formula; case; method; remark; core-level O 1s binding-energy shift (relative to its element's mean in the defect-free film) [eV]
glassy InGaZnO₄; "O atom (neighbours Ga at 1.88 Å (which has 4 O), Zn at 1.99 Å (4 O), Zn at 2.11 Å (4 O), In at 2.26 Å (5 O); 1.75 Å from the defect) at an O vacancy (charge +2; the missing O was bonded to 1 In and 2 Zn; nearest metals In at 2.2 Å, Zn at 2.4 Å, Zn at 2.5 Å, Ga at 2.7 Å and Ga at 2.8 Å)"; LAK ΔSCF on r2SCAN geometries; "not checked against measurements; a learned potential made the glass; without the cell's charged background, about 0.2 eV higher per unit of positive charge"; 0.79